We ran DFT-r2SCAN on SSe$_{5}$Zn$_{6}$ (No. 157) and found that its energy of formation is -0.87 eV per atom.
When Ga4NP2Sb (Pmm2) is calculated with DFT-HSE06, the energy of formation is -0.17 eV per atom.
We ran BLYP on Cd$_{3}$Mg$_{3}$Sn$_{2}$Zn$_{4}$ (No. 139) (remark: doubtful: it includes the strain energy of another functional's geometry) and found that its energy of formation is 0.06 eV per atom.
When CaCu$_{2}$Pd (No. 160) is calculated with SOGGA, the energy of formation is -0.18 eV per atom.